DFT results

Crystal; Symmetry; Case; Functional; Remark; Result
alpha-Al2O3; R-3c; Au on Al's site, charge -2, atom: O with 3 Al at 1.78 to 1.87 Å, 2.7 Å from the defect; DFT-r2SCAN; -; "Bader charge of O (ground state) -1.64 e; change in the Bader charge of O (from the perfect crystal) 0.03 e"
α-quartz SiO2; P3221; Sb on Si's site, charge -1, atom: O with 1 Si at 1.58 Å and 1 Sb at 2.08 Å, 2.1 Å from the defect; DFT-r2SCAN; -; "Bader charge of O (ground state) -1.50 e; change in the Bader charge of O (from the perfect crystal) 0.12 e"
a-HfO2 (6.7 OH/nm²); -; "surface O atom (bonded to Hf, and to Zr of the adsorbate; accepting an H bond from O; 1.3 Å below the adsorbate-free surface's top heavy atom) beside intact adsorbed ZrCl4, surface coverage 0.84 nm⁻²"; r2SCAN on r2SCAN+rVV10 geometries; "one small patch, and a learned potential made the glass; a bond of the surface opens"; "Bader charge of O (ground state) -1.25 e; Bader charge of O (with the core hole, counting its charge) -0.77 e"